N(Si)2 dangling-bond defect near the Si(001)/Si₃N₄ interface, 0.0 Å into the Si from interface 2, total charge +1, reaction: among the atoms of N-H + H in a bond of the channel, a step that breaks Si-H and Si-H and forms Si-Si and N-H | DFT-r2SCAN (remark: one path at one site in one model; the same calculation in HSE06 missed its lab check) | product-state energy referenced to the neutral dangling bond alone, gaseous H₂ and a hole at the valence band edge of Si -3.17 eV
near-interface Si dangling bond (back bonds: 2 Si, 1 O) in HfO₂ on Si(001), 0.4 Å into the Si from interface 1, the upper (001) face of Si against HfO2, total charge +1, reaction: Si-H + H on an anion → bare Si + H2 | DFT-r2SCAN (remark: one path at one site in one model; the end was held apart, and is no minimum; the same calculation in HSE06 missed its lab check) | product-state energy referenced to the neutral dangling bond alone, gaseous H₂ and a hole at the valence band edge of Si 0.07 eV